First-principles data

C14H24Ge2 [C2/m], at 4 GPa by PET-MAD-S 1.6+D3(BJ) (machine-learned potential) => volume 8.1 Å³/atom